DFT results

| compound | theory | remark | log10 of an upper bound on the high-pressure rate constant in s⁻¹ (200 °C) | log10 of an upper bound on the high-pressure rate constant in s⁻¹ (300 °C) | log10 of an upper bound on the high-pressure rate constant in s⁻¹ (400 °C) |
|---|---|---|---|---|---|
| the gas-phase reaction Nb(vinyl)F4 → NbF4 + vinyl | a collision-limit estimate on ωB97M(2)//PBE0-D3(BJ) | not checked against measurements | -10.7 | -5.4 | -1.8 |